Computed values

gaseous GeOBr2, name: dibromooxogermanium by CCSD(T)//ωB97X-D3(BJ) (remark: not checked against measurements) -> adiabatic ionization energy 10.18 eV, vertical electron affinity 1.23 eV, adiabatic electron affinity 2.55 eV, anion vertical detachment energy 3.55 eV
InGaZnO₄ (amorphous, quench rate = 270 K/ps), Ga atom (bonded to 4 O; 3.79 Å from the defect) at an O vacancy (charge 0; the missing O was bonded to 2 Ga and 1 Zn; nearest metals Zn at 1.6 Å, Ga at 1.8 Å, Ga at 1.8 Å, Zn at 3.2 Å and In at 3.4 Å) by r²SCAN (remark: not checked against measurements; a learned potential made the glass; with the core hole its sign may differ) -> initial-state Ga 1s binding-energy shift (relative to its element's mean in the defect-free film) 0.04 eV, initial-state Ga 1s binding-energy shift (relative to the same atom without the defect) 0.07 eV
hydroxylated α-Al2O3(0001), with 15.3 bridging OH per nm², Al atom (bonded to 3 O and Al of the surface) of the adsorbed product of the step O-H* + (O)2AlCl* → (O)3Al* + HCl (earlier: AlCl3 monomer binds at O-H and loses Cl as HCl, then the grafted group loses Cl as HCl to another O-H), coverage 0.73 per nm² by PBEsol ΔSCF on r2SCAN+rVV10 geometries (remark: its lab check passed, but had no case like this; its calibration, in a metal, may not carry over; the product may have lower forms) -> core-level Al 2p3/2 binding energy (from the vacuum level of the adsorbate-free surface, calibrated to one measured line) 77.23 eV
aqueous [Ca(C2O4)(H2O)6], dodecahedral, singlet, ligand bound by 2 carboxyl O; ligand, in any protonation state: oxalate by ωB97M-V/SMD//B3LYP-D4 with no outer waters -> intrinsic atomic orbital charge on Ca 1.74 e, intrinsic atomic orbital charge on the oxalate ligand -1.90 e, mean intrinsic atomic orbital charge per water ligand 0.03 e, intrinsic atomic orbital charge on the most positive H 0.424 e